r2SCAN+rVV10 gives a C atom (bonded to 3 H and Si; one of 3 alike) of intact adsorbed SiMe3(NEt2) on bare Mo(110) (coverage 0.89 per nm²) a minimum C–H bond length of 1.09 Å, a d_max(C–H) of 1.10 Å, a length of the C–Si bond of 1.87 Å and a vertical position with respect to the top non-H surface atom prior to adsorption of 3.3 Å. r2SCAN+rVV10 gives a C atom (bonded to 3 H and C; one of 4 alike) of intact adsorbed SiH3(NiPr2) on Ru(0001) (clean surface) (surface concentration Γ = 0.99 nm⁻²) (remark: at best metastable, as a reacted form is lower) a minimum C–H bond length of 1.09 Å, a d_max(C–H) of 1.10 Å, a length of the C–C bond of 1.52 Å and a vertical position with respect to the top non-H surface atom prior to adsorption of 3.2 Å. r2SCAN+rVV10 predicts that a C atom (bonded to 3 H and C) of intact adsorbed EtI on amorphous HfO2 with 6.7 OH groups/nm² (surface concentration Γ = 0.84 nm⁻²) (remark: one small patch, and a learned potential made the glass) has a minimum C–H bond length of 1.09 Å, a d_max(C–H) of 1.10 Å, a length of the C–C bond of 1.51 Å and a vertical position with respect to the top non-H surface atom prior to adsorption of 0.2 Å. r2SCAN+rVV10 predicts that a C atom (bonded to 3 H and Al) of intact adsorbed AlMe2(OiPr) on pristine RuAl(110) (surface concentration Γ = 1.00 nm⁻²) (remark: at best metastable, as a reacted form is lower) has a minimum C–H bond length of 1.09 Å, a d_max(C–H) of 1.10 Å, a length of the C–Al bond of 1.96 Å and a vertical position with respect to the top non-H surface atom prior to adsorption of 3.7 Å. r2SCAN+rVV10 gives a C atom (in C6H17HfN2O; bonded to 3 H and N; 3.9 Å above the adsorbate-free surface's top heavy atom) of the adsorbed product of the step O-Hf(NEtMe)3* + H2O → O-Hf(NEtMe)2(OH)* + HNEtMe (earlier: Hf(NEtMe)4 binds at O-H and loses NEtMe as HNEtMe) on silanol-terminated SiO2 (α-cristobalite, (101) face) with 4.9 single ≡Si–OH sites per nm² (surface concentration Γ = 0.61 nm⁻²) (remark: the product may have lower forms) a minimum C–H bond length of 1.09 Å, a d_max(C–H) of 1.10 Å and a length of the C–N bond of 1.45 Å. r2SCAN+rVV10 predicts that a C atom (in C3H9Si; bonded to 3 H and Si; one of 3 alike) of reacted SiMe3F (split into C3H9Si (on Si) and F (on Si)) on bare (010) surface of NiSi (space group Pnma, b < a and b < c) (surface concentration Γ = 0.89 nm⁻²) (remark: the thin slab distorts; the surface is metastable, as it has a lower form; other products may be lower) has a minimum C–H bond length of 1.09 Å, a d_max(C–H) of 1.10 Å, a length of the C–Si bond of 1.87 Å and a vertical position with respect to the top non-H surface atom prior to adsorption of 3.0 Å. r2SCAN+rVV10 gives a C atom (in C2H6ClSi; bonded to 3 H and Si; one of 2 alike) of reacted SiMe2Cl2 (split into C2H6ClSi (on Cu) and Cl (on Cu)) on Cu(111) (clean surface) (surface concentration Γ = 1.14 nm⁻²) (remark: other products may be lower) a minimum C–H bond length of 1.09 Å, a d_max(C–H) of 1.10 Å, a length of the C–Si bond of 1.88 Å and a vertical position with respect to the top non-H surface atom prior to adsorption of 3.1 Å. r2SCAN+rVV10 predicts that a C atom (bonded to 3 H and Zr; one of 2 alike) of gaseous bis(cyclopentadienyl)dimethylzirconium (ZrCp2Me2) (free gas-phase molecule) has a minimum C–H bond length of 1.09 Å, a d_max(C–H) of 1.10 Å and a length of the C–Zr bond of 2.27 Å.